## VO2(B) (space group C2/m)
r2SCAN+U results
real part of the dielectric function at 633 nm: 4.9
imaginary permittivity ε″ at 633 nm: 3.2